Computed values

compound; space group; system; theory; remark; result
TaRb2Cl6; Fm-3m; -; DFT-r2SCAN; -; lowest optical phonon at the zone centre (negative if imaginary) 43.72 cm⁻¹
Ni2W2CS; Pmn21; -; SevenNet-0 (machine-learned potential); -; lowest optical phonon at the zone centre (negative if imaginary) -59.71 cm⁻¹
Heusler InCo2Fe; -; pressure: 6 GPa; PET-OMat-S (machine-learned potential); -; lowest optical phonon at the zone centre (negative if imaginary) 185.7 cm⁻¹
ReVSr2S6; Fm-3m; -; DFT-PBEsol; -; lowest optical phonon at the zone centre (negative if imaginary) -139.3 cm⁻¹
Al2B3As5; R3m; -; MACE-MPA-0 (machine-learned potential); -; lowest optical phonon at the zone centre (negative if imaginary) 44.14 cm⁻¹
rutile TiO2; P42/mnm; -; DFT-PBE; doubtful; lowest optical phonon at the zone centre (negative if imaginary) -91.34 cm⁻¹
Nb2LaKO6; P4/mmm; -; DFT-PBE; -; lowest optical phonon at the zone centre (negative if imaginary) 43.21 cm⁻¹
Cu3Bi3Sn2; P4mm; -; PET-OMAD-S (machine-learned potential); -; lowest optical phonon at the zone centre (negative if imaginary) -26.61 cm⁻¹
LaCuOSe; P4/nmm; +3% biaxial strain in the (001) plane, other dimensions held; DFT-PBEsol; -; "lowest optical phonon at the zone centre (negative if imaginary) 16.54 cm⁻¹; mean electronic relative permittivity 8.407; long-wavelength refractive index (mean over directions) 2.900"
BAs (boron arsenide); P63/mmc; -; GFN1-xTB (tight binding); -; lowest optical phonon at the zone centre (negative if imaginary) -205.0 cm⁻¹
AsSbSeTe2; -; 2D form; DFT-PBEsol; -; lowest optical phonon at the zone centre (negative if imaginary) 49.31 cm⁻¹
In6N5P; P3m1; -; GFN1-xTB (tight binding); -; lowest optical phonon at the zone centre (negative if imaginary) 27.72 cm⁻¹